r2SCAN on HSE06 geometries gives Cu on the Ti site in rutile titania (charge +2, spin 5/2, about C1 symmetry, nucleus: O with 3 Ti at 1.91 to 2.03 Å, 3.51 Å from the atom with the most spin, mean of 2 alike) (remark: a lower, rearranged state exists; the sign means little, as η is near 1) a quadrupole coupling eQVzz/h of ¹⁷O of 1.07 MHz.

harmonic transition-state theory on r2SCAN+rVV10//rev-vdW-DF2 predicts that the reaction Ru(C6H6)* + O* → Ru* + cyclo[CH(O)CHCHCHCHCH]* on Ru(10-15) (remark: the same calculation in rev-vdW-DF2 missed its lab check on barriers; the saddle is only one stage's, and another may be higher; DFT didn't follow the whole path) has a log10 of the forward rate constant in s⁻¹ (200 °C, per site at unit coverages) of -13.3, a log10 of the forward rate constant in s⁻¹ (300 °C, per site at unit coverages) of -8.9, a log10 of the forward rate constant in s⁻¹ (400 °C, per site at unit coverages) of -5.8 and a log10 of the backward rate constant in s⁻¹ (300 °C, per site at unit coverages) of 6.5.